{"compound": "initially bare monoclinic HfO2(-111), then modified (O replaced by S: 0.8 per nm²)", "system": "recoil ejection of Hf from the surface, kick along the outward normal to the Hf atom, which has 5 Hf-O and 1 Hf-S bonds to the surface and lies 1.13 Å below the highest atom, 1.31 nm² cell at 0 K", "method": "r²SCAN", "mean Hf-O bond length between it and the substrate before the kick [angstrom]": 2.10, "interatomic distance in the Hf–S bond to the surface before momentum transfer [angstrom]": 2.65, "initial Bader charge of the Hf recoil atom [e]": 2.54, "mean Bader charge on the bonded O neighbors before the kick [e]": -1.29, "mean Bader charge on the bonded S neighbors before the kick [e]": -1.20}